Calculations on the F_i defect in cubic BAs (space group F-43m, #216) (most stable configuration on the diffusion path) with DFT-r2SCAN (remark: a rival form or path lies close; not checked against measurements) yield a principal value of the isotropic elastic dipole tensor, P, for q = -1 and E_F = E_VBM (positive = expansive) of 9.3 eV.
With DFT-PBEsol, we obtain for interstitial vanadium (V, which isn't a vacancy) in diamond cubic Si (space group Fd-3m) (in the lowest form on its migration path) (remark: the same calculation in r2SCAN missed its lab check) a principal value of the isotropic elastic dipole tensor, P, for q = +2 and E_F = E_VBM (positive = expansive) of 3.0 eV.
With RPBE, we obtain for the Cr_Sc defect in L12 Al3Sc (space group Pm-3m, #221) (remark: not checked against measurements) a principal value of the isotropic elastic dipole tensor, P (positive = expansive) of -4.1 eV.
Calculations on Ta on Pt's site in Pt (space group Fm-3m) with RPBE (remark: the same calculation in PBEsol missed its lab check) yield a principal value of the isotropic elastic dipole tensor, P (positive = expansive) of 2.1 eV.